DFT results

Within r2SCAN, substitutional vanadium on the Ta site in WTaSi4 (Cmmm) (1 in 6) (remark: doubtful: it includes the strain energy of another functional's geometry) is found to have a substitution energy of -0.07 eV. Within PBE, Te substituting for P in CsMn2P2 (I4/mmm) (1 in 10) is found to have a substitution energy of 0.93 eV. Sb(Ge) (4-fold site) in Sn3Ge3N8 (Imm2) (1 in 6) was studied in PBEsol (remark: doubtful), where its substitution energy equals 1.32 eV. Mg(In) in CuAu-I ordered GaInAs2 (1 in 8) was studied in PBE, where its substitution energy equals 0.01 eV. Within r2SCAN, Sb(Si) (site 2 of 5) in carborundum (SiC) (P3m1) (1 in 20) (remark: doubtful: it includes the strain energy of another functional's geometry) is found to have a substitution energy of 5.03 eV. Zn(Li) in CuLiO (I4/mmm) (1 in 12) was studied in PBE, where its substitution energy equals 2.92 eV. Ga(Co) (6-fold site) in nonacobalt octasulfide (Co9S8) (Fm-3m) (1 in 18) was studied in r2SCAN, where its substitution energy equals 1.57 eV. Sc(Ta) in a sheet of tantalum disulphide (TaS2) (under +4% of biaxial strain in its plane, 1 in 12) was studied in PET-OMAD-S (machine-learned potential), where its substitution energy equals -0.96 eV. C substituting for N in wurtzite AlN (P63mc) (1 in 24) was studied in PBE, where its substitution energy equals 4.64 eV. Ge(Ga) in a sheet of gallium monoselenide (GaSe) (1 in 18) was studied in PBEsol+D3(BJ) (remark: doubtful: it includes the strain energy of another functional's geometry), where its substitution energy equals 1.71 eV. Within PET-OMat-S (machine-learned potential), As(Se) in Mo2SeTe3 (P3m1) (1 in 4) (remark: doubtful: it includes the strain energy of another functional's geometry) is found to have a substitution energy of 1.10 eV. Within MACE-MPA-0 (machine-learned potential), Bi(Sb) in Ga2InAs2Sb (P3m1) (1 in 4) is found to have a substitution energy of 0.47 eV. B(C) in cubic diamond (carbon) (1 in 32) was studied in r2SCAN, where its substitution energy equals 1.12 eV. Within PBEsol, Zn(Fe) in alpha-elemental iron (1 in 32) is found to have a substitution energy of 0.34 eV. In(Ti) in TiZrBa2O6 (Pmm2) (1 in 4) was studied in r2SCAN, where its substitution energy equals 6.59 eV. F(O) (site 1 of 4) in Sn3GeO8 (Pmmm) (1 in 16) was studied in r2SCAN, where its substitution energy equals 0.35 eV. Within r2SCAN+D3(BJ)-ATM+SOC, Re(Mo) (site 1 of 3) in VMo3S8 (Pmm2) (1 in 6) (remark: doubtful: it includes the strain energy of another functional's geometry) is found to have a substitution energy of 1.43 eV. P(S) in PtSnSSe3 (P3m1) (1 in 4) was studied in r2SCAN+D3(BJ), where its substitution energy equals 1.58 eV. Within PBE, Si substituting for Al (site 1 of 2) in AlF3 (Cmcm) (1 in 6) (remark: doubtful) is found to have a substitution energy of 5.68 eV. Si(As) in GaAlIn4P4As2 (P2) (1 in 4) was studied in revPBE (remark: doubtful: it includes the strain energy of another functional's geometry), where its substitution energy equals 1.45 eV. Bi(Se) (site 1 of 7) in Mo3WSSe7 (P3m1) (1 in 21) was studied in vdW-DF-cx (remark: doubtful: it includes the strain energy of another functional's geometry), where its substitution energy equals 2.24 eV. Cr(W) in MoWSe4 (P-6m2) (under +2.4% of biaxial strain in the (0001) plane, 1 in 4) was studied in PBE (remark: doubtful: it includes the strain energy of another functional's geometry), where its substitution energy equals 0.47 eV. Within revPBE, Hf(La) (5-fold site) in BiLa2 (I4/mmm) (1 in 20) (remark: doubtful: it includes the strain energy of another functional's geometry) is found to have a substitution energy of 2.38 eV. Within PET-OMat-S (machine-learned potential), Ta(Mo) in Mo3WZrHf (R3m) (1 in 12) is found to have a substitution energy of 0.09 eV.